DFT results

Crystal, Symmetry, Case, Method, Result
YAs0.5V0.5O4, I41/amd, statistically disordered mixed crystal, r2SCAN meta-GGA, energy of mixing -0.7 meV/atom; interaction parameter Ω -0.016 eV per shared site; ρ_calc 4.52 g cm⁻³; excess volume over the linear Vegard interpolation between end members 0.0 %
Sc0.5Ti0.5Au4, I4/m, statistically disordered mixed crystal, r2SCAN meta-GGA, energy of mixing -6.1 meV/atom; interaction parameter Ω -0.122 eV per shared site; spin magnetisation per atom 0.00 Bohr magnetons per atom; ρ_calc 16.02 g cm⁻³; excess volume over the linear Vegard interpolation between end members -0.3 %